First-principles data

Calculations on Ga3Se2S (C2/m, #12) with r2SCAN+rVV10 yield a net moment of 0.00 μB/atom.
Calculations on Ga2Ti6O13 (C2/m) with r2SCAN yield a net moment of 0.00 μB/atom.